Compound & System & Method & Remark & Core-level Ir 4f7/2 binding energy (from the Fermi level, calibrated to one measured line) [eV] & Core-level Ir 4f7/2 binding-energy shift (relative to the substrate's own line) [eV] & Initial-state part of the Ir 4f7/2 shift (relative to the substrate's own line) [eV] & Final-state (screening) part of the Ir 4f7/2 shift (relative to the substrate's own line) [eV] \\
\hline
Ir(111) with a quarter monolayer of O adsorbed at fcc hollows in a (2×2) pattern & surface Ir atom (bonded to O and 9 Ir, and to Sn of the adsorbate; 1.2 Å below the adsorbate-free surface's top heavy atom; one of 3 alike) beside reacted SnCl4 (split into ClSn (on Ir) and 3 × Cl (on Ir)), coverage 0.98 × 10¹⁴ cm⁻² & r2SCAN ΔSCF on r2SCAN+rVV10 geometries & its lab check passed, but had no case like this; other products may be lower & 60.61 & -0.20 & -0.30 & 0.10 \\